First-principles data

Calculations on Sr₃BN₃ (space group P4/mmm, no. 123) with DFT (r2SCAN) yield a cell volume per atom of 17.5 Å^3/atom.